one F atom on free-standing graphene with a single C vacancy whose 3 rim atoms are replaced by N was studied in HSE06-D3(BJ) on r2SCAN+rVV10 geometries (remark: r2SCAN+rVV10 missed the one such barrier measured; partly strain, at r2SCAN+rVV10's lattice constant), where its energy relative to the free atom (at the transition state for passing through) equals 1.57 eV, its energy relative to ½ F2 (at the transition state for passing through) equals 2.32 eV and its energy relative to an adatom on the pristine sheet (at the transition state for passing through) equals 2.81 eV.